First-principles data

With MACE-MPA-0 (machine-learned potential), we obtain for Al4NP2As (P3m1) an elastic modulus C44 of 35.45 GPa, a Poisson's ratio from the Hill-averaged bulk and shear moduli of 0.328, a Vickers hardness (empirical model) of 5.486 GPa, a vL (polycrystal) of 7.040 km s⁻¹, a shear sound speed (polycrystalline) of 3.558 km s⁻¹ and a Debye temperature from elastic wave velocities of 447.3 K. With SevenNet-0 (machine-learned potential), we obtain for CoZrGe2 (P4/nmm) an elastic modulus C44 of 43.11 GPa, a Poisson's ratio from the Hill-averaged bulk and shear moduli of 0.319, a vL (polycrystal) of 4.505 km s⁻¹, a shear sound speed (polycrystalline) of 2.324 km s⁻¹ and a Debye temperature from elastic wave velocities of 307.3 K. With MACE-MPA-0 (machine-learned potential), we obtain for PbCu7 (I4/mmm) (lattice fixed to that of Fe7Pb) (remark: doubtful: a control may not isolate what it is meant to, or may not be quite as described) an elastic modulus C44 of -130.1 GPa. Calculations on Ag3CoSr4 (R-3m) with PET-OMat-S (machine-learned potential) (remark: not the ground state) yield an elastic modulus C44 of 13.60 GPa, a Poisson's ratio from the Hill-averaged bulk and shear moduli of 0.279, a vL (polycrystal) of 2.907 km s⁻¹, a shear sound speed (polycrystalline) of 1.609 km s⁻¹ and a Debye temperature from elastic wave velocities of 173.8 K. Calculations on Ag3Ir2Sc3 (P-62m) with SevenNet-l3i5 (machine-learned potential) yield an elastic modulus C44 of 31.50 GPa, a Poisson's ratio from the Hill-averaged bulk and shear moduli of 0.363, a vL (polycrystal) of 4.123 km s⁻¹, a shear sound speed (polycrystalline) of 1.914 km s⁻¹ and a Debye temperature from elastic wave velocities of 240.7 K. With PET-OMat-S (machine-learned potential), we obtain for Al3ZnCo4 (P4/mmm) an elastic modulus C44 of 135.9 GPa, a Poisson's ratio from the Hill-averaged bulk and shear moduli of 0.248, a vL (polycrystal) of 6.759 km s⁻¹, a shear sound speed (polycrystalline) of 3.914 km s⁻¹ and a Debye temperature from elastic wave velocities of 570.5 K. Calculations on Co2BO3F (R-3c) with DFT (PBEsol) (remark: not the ground state) yield an elastic modulus C44 of 4.49 GPa, a maximum site-projected spin moment of 2.466 μ_B and a Poisson's ratio from the Hill-averaged bulk and shear moduli of 0.428. With DFT-LDA, we obtain for FeMn4Hf5 (P4/mmm) (remark: doubtful) an elastic modulus C44 of 57.23 GPa, a Poisson's ratio from the Hill-averaged bulk and shear moduli of 0.327, a vL (polycrystal) of 4.707 km s⁻¹, a shear sound speed (polycrystalline) of 2.385 km s⁻¹ and a Debye temperature from elastic wave velocities of 325.6 K. With MACE-MPA-0 (machine-learned potential), we obtain for AuMn3V2 (P63/mmc) an elastic modulus C44 of 14.80 GPa, a Poisson's ratio from the Hill-averaged bulk and shear moduli of 0.433, a vL (polycrystal) of 4.490 km s⁻¹, a shear sound speed (polycrystalline) of 1.547 km s⁻¹ and a Debye temperature from elastic wave velocities of 220.8 K. With DFT (PBEsol), we obtain for Co2Fe2Si (R-3m) an elastic modulus C44 of 98.12 GPa, a Poisson's ratio from the Hill-averaged bulk and shear moduli of 0.294, a vL (polycrystal) of 6.826 km s⁻¹, a shear sound speed (polycrystalline) of 3.689 km s⁻¹ and a Debye temperature from elastic wave velocities of 557.3 K. With MACE-MPA-0 (machine-learned potential), we obtain for Zn2CuGe (P63/mmc) an elastic modulus C44 of 8.92 GPa and a Poisson's ratio from the Hill-averaged bulk and shear moduli of 0.447. With DFT-LDA, we obtain for BiCuSr (P4/nmm) an elastic modulus C44 of 19.66 GPa, a Poisson's ratio from the Hill-averaged bulk and shear moduli of 0.286, a vL (polycrystal) of 3.331 km s⁻¹, a shear sound speed (polycrystalline) of 1.823 km s⁻¹ and a Debye temperature from elastic wave velocities of 205.9 K. With PET-OMat-S (machine-learned potential), we obtain for Ca2Ni4AgAs3 (P-4m2) an elastic modulus C44 of 34.70 GPa, a Poisson's ratio from the Hill-averaged bulk and shear moduli of 0.347, a vL (polycrystal) of 4.715 km s⁻¹, a shear sound speed (polycrystalline) of 2.283 km s⁻¹ and a Debye temperature from elastic wave velocities of 298.2 K. With PET-OMAD-S (machine-learned potential), we obtain for In4AsSb3 (I-42m) an elastic modulus C44 of 27.83 GPa, a Poisson's ratio from the Hill-averaged bulk and shear moduli of 0.294, a Vickers hardness (empirical model) of 3.142 GPa, a vL (polycrystal) of 3.547 km s⁻¹, a shear sound speed (polycrystalline) of 1.915 km s⁻¹ and a Debye temperature from elastic wave velocities of 198.6 K. Calculations on Ni3Co5 (I-4m2) with MACE-MPA-0 (machine-learned potential) yield an elastic modulus C44 of 152.0 GPa, a Poisson's ratio from the Hill-averaged bulk and shear moduli of 0.275, a vL (polycrystal) of 6.481 km s⁻¹, a shear sound speed (polycrystalline) of 3.608 km s⁻¹ and a Debye temperature from elastic wave velocities of 538.6 K. Calculations on ZnFe2RuC (P4/mmm) with MACE-MPA-0 (machine-learned potential) yield an elastic modulus C44 of 70.87 GPa, a Poisson's ratio from the Hill-averaged bulk and shear moduli of 0.286, a vL (polycrystal) of 6.169 km s⁻¹, a shear sound speed (polycrystalline) of 3.375 km s⁻¹ and a Debye temperature from elastic wave velocities of 493.6 K.